Computed values

orthorhombic Os-Ga compound OsGa2 in Fddd, Cd substituting for Ga, substituted fraction x = 1/24
functional: r2SCAN meta-GGA
lattice constant a: 4.745 Å
lattice constant b: 8.275 Å
lattice constant c: 8.739 Å
mean distance from the doped site to its 10 nearest neighbours: 2.739 Å
change in volume per atom: 1.186 %

tetragonal ordered Hf0.25Zr0.75O2 in I-42m, Nb substituting for Zr (site 2 of 2), substituted fraction x = 1/12
functional: r2SCAN meta-GGA
lattice constant a: 5.079 Å
lattice constant c: 10.39 Å
mean distance from the doped site to its 4 nearest neighbours: 2.007 Å
change in volume per atom: -0.380 %

monoclinic ordered In0.875Ga0.125P in Cm
functional: r2SCAN meta-GGA
lattice constant a: 27.13 Å
lattice constant b: 4.135 Å
lattice constant c: 7.170 Å

monoclinic Fe-Pd-Ni compound FePdNi4 in C2/m
functional: r2SCAN meta-GGA
lattice constant a: 8.027 Å
lattice constant b: 3.560 Å
lattice constant c: 5.119 Å
density: 9.515 g/cm³
mean distance to the nearest neighbour: 2.488 Å
β of the conventional cell: 108.7 °

rutile SnO2 in P42/mnm, Ge substituting for O, 25% Ge
functional: r2SCAN meta-GGA
lattice constant a: 5.962 Å
lattice constant c: 3.077 Å
mean distance from the doped site to its 3 nearest neighbours: 2.565 Å
change in volume per atom: 42.42 %

rhombohedral In2Ga5P3Sb4 in R3m
functional: r2SCAN meta-GGA
lattice constant a: 4.227 Å
lattice constant c: 72.39 Å

SrLa2HfO6 in R3
functional: HSE06 hybrid DFT
lattice constant a: 6.001 Å
lattice constant c: 15.30 Å

K2SO3 in P-3m1, N substituting for O, 1 in 18
functional: DFT (PBEsol)
lattice constant a: 5.952 Å
lattice constant c: 6.989 Å
mean distance from the doped site to its nearest neighbour: 1.510 Å
change in volume per atom: 1.031 %

tetragonal tantalum oxide TaO2 in I41/a, vanadium substituting for Ta, substituted fraction x = 1/8
functional: r2SCAN meta-GGA
lattice constant a: 9.650 Å
lattice constant c: 5.993 Å
mean distance from the doped site to its 6 nearest neighbours: 2.106 Å
change in volume per atom: -0.234 %

orthorhombic ordered GaAs0.75Sb0.25 in Pmm2, Se substituting for As (site 1 of 2), substituted fraction x = 1/12
functional: r2SCAN meta-GGA
lattice constant a: 4.111 Å
lattice constant b: 8.240 Å
lattice constant c: 5.794 Å
mean distance from the doped site to its 4 nearest neighbours: 2.592 Å
change in volume per atom: 1.459 %

rhombohedral titanium molybdenum carbide Ti7MoC4 in R3m
functional: r2SCAN meta-GGA
lattice constant a: 6.058 Å
lattice constant c: 14.78 Å

tetragonal calcium rhodium arsenide CaRh4As3 in P4/mmm, P substituting for As (8-fold site), substituted fraction x = 1/12
functional: r2SCAN meta-GGA
lattice constant a: 4.068 Å
lattice constant c: 8.118 Å
mean distance from the doped site to its 8 nearest neighbours: 2.431 Å
change in volume per atom: -0.865 %

monoclinic barium zinc aluminum germanide BaZn2AlGe in C2
functional: r2SCAN meta-GGA
lattice constant a: 6.218 Å
lattice constant b: 11.29 Å
lattice constant c: 4.339 Å
density: 5.595 g/cm³
mean distance to the nearest neighbour: 2.768 Å
mean distance from Zn to its 4 nearest neighbours: 2.629 Å

Rb2Cd2OSe2 in C2/m, Sb substituting for Se, 1 in 8
functional: r2SCAN meta-GGA
lattice constant a: 13.31 Å
lattice constant b: 4.270 Å
lattice constant c: 7.951 Å
mean distance from the doped site to its 3 nearest neighbours: 2.831 Å
change in volume per atom: 1.987 %

rhombohedral Ti-Mo compound TiMo7 in R-3m
functional: r2SCAN meta-GGA
lattice constant a: 8.898 Å
lattice constant c: 10.93 Å

hexagonal Mg-Ir-Pt-Sn compound Mg4IrPtSn2 in P-6m2, Mn substituting for Ir, substituted fraction x = 1/4
functional: r2SCAN meta-GGA
lattice constant a: 4.584 Å
lattice constant c: 8.578 Å
mean distance from the doped site to its 11 nearest neighbours: 2.914 Å
change in volume per atom: 0.947 %

Mg2NiAg in P4/mmm
functional: r2SCAN meta-GGA
lattice constant a: 3.077 Å
lattice constant c: 6.700 Å
density: 5.631 g/cm³
mean distance to the nearest neighbour: 2.692 Å
shortest distance between two atoms: 2.635 Å

orthorhombic Ba-Au compound Ba2Au3 in Cmcm
functional: r2SCAN meta-GGA
lattice constant a: 4.335 Å
lattice constant b: 29.89 Å
lattice constant c: 4.759 Å
density: 9.324 g/cm³
mean distance to the nearest neighbour: 3.066 Å
mean distance from Ba to its 7 nearest neighbours: 3.428 Å

AuCu in P-3m1, Ag substituting for Cu, 1 in 18
functional: r2SCAN meta-GGA
lattice constant a: 2.798 Å
lattice constant c: 8.891 Å
mean distance from the doped site to its 12 nearest neighbours: 2.806 Å
change in volume per atom: 1.017 %

pyrochlore Ca2Nb2O7, Sb substituting for Nb, substituted fraction x = 1/8
functional: r2SCAN meta-GGA
lattice constant a: 10.43 Å
mean distance from the doped site to its 6 nearest neighbours: 1.971 Å
change in volume per atom: -0.242 %

monoclinic magnesium titanium tantalum oxide MgTiTa2O8 in C2
functional: r2SCAN meta-GGA
lattice constant a: 6.604 Å
lattice constant b: 10.52 Å
lattice constant c: 4.844 Å

rhombohedral MgCd5S2Se4 in R3, Zn substituting for Cd (next to 1 S and 3 Se), substituted fraction x = 1/10
functional: r2SCAN meta-GGA
lattice constant a: 7.330 Å
lattice constant c: 20.63 Å
mean distance from the doped site to its 4 nearest neighbours: 2.443 Å
change in volume per atom: -1.964 %

orthorhombic ordered ZnS0.5Se0.5 in Pmm2, Te substituting for S (site 1 of 3), substituted fraction x = 1/6
functional: r2SCAN meta-GGA
lattice constant a: 3.952 Å
lattice constant b: 3.953 Å
lattice constant c: 16.74 Å
mean distance from the doped site to its 4 nearest neighbours: 2.578 Å
change in volume per atom: 3.375 %

tetragonal Ba3SiO5 in I4/mcm, Ti substituting for Ba (8-fold site), substituted fraction x = 1/12
functional: r2SCAN meta-GGA
lattice constant a: 7.205 Å
lattice constant c: 11.45 Å
mean distance from the doped site to its 8 nearest neighbours: 2.709 Å
change in volume per atom: -1.039 %

tetragonal chromium iron aluminum carbide CrFe2AlC in P4/mmm
functional: r2SCAN meta-GGA
lattice constant a: 3.781 Å
lattice constant c: 3.913 Å

Zn2SiO4-V in Imma, Cu substituting for Zn (site 2 of 3), 1 in 8
functional: HSE06 hybrid DFT
lattice constant a: 5.789 Å
lattice constant b: 11.53 Å
lattice constant c: 8.300 Å
mean distance from the doped site to its 6 nearest neighbours: 2.100 Å
change in volume per atom: -0.421 %

tetragonal copper zinc aluminum telluride Cu2ZnAlTe4 in I-42m, Cl substituting for Te, substituted fraction x = 1/16
functional: r2SCAN meta-GGA
lattice constant a: 5.961 Å
lattice constant c: 12.29 Å
mean distance from the doped site to its 4 nearest neighbours: 2.936 Å
change in volume per atom: 0.830 %

tetragonal Ni-Au compound NiAu3 in I4/mmm, Pd substituting for Au (site 3 of 3), 3.33% Pd substitution
functional: r2SCAN meta-GGA
lattice constant a: 4.012 Å
lattice constant c: 15.65 Å
mean distance from the doped site to its 12 nearest neighbours: 2.790 Å
change in volume per atom: -0.360 %

rhombohedral manganese silver bismuth oxide Mn2Ag13Bi6O18 in R3m, two solute atoms near each other
functional: DFT (PBEsol)
lattice constant a: 10.15 Å
lattice constant c: 20.28 Å
shortest distance between the two Mn atoms: 2.656 Å

hexagonal zirconium bismuth arsenide Zr2BiAs in P63/mmc, Sb substituting for Bi, substituted fraction x = 1/8
functional: r2SCAN meta-GGA
lattice constant a: 3.964 Å
lattice constant c: 13.55 Å
mean distance from the doped site to its 6 nearest neighbours: 2.985 Å
change in volume per atom: -0.390 %

tetragonal Ru-Pt compound Ru3Pt2 in I4/mmm, Ga substituting for Pt, substituted fraction x = 1/10
functional: r2SCAN meta-GGA
lattice constant a: 2.704 Å
lattice constant c: 19.48 Å
mean distance from the doped site to its 12 nearest neighbours: 2.745 Å
change in volume per atom: -0.158 %

tetragonal Ni-Cu-Zn compound Ni2CuZn5 in I4/mmm
functional: r2SCAN meta-GGA
lattice constant a: 5.275 Å
lattice constant c: 7.100 Å